Simulation summary

## Fe2Co3 in I4/mmm, (001) surface, 7.1 Å film
PBEsol results
magnetic moment per atom: 2.14 μB/atom

## CoFe, (110) film, approximately 12 Å thick, with Al on the outermost Fe sites
PBEsol results
magnetic moment per atom: 1.50 μB/atom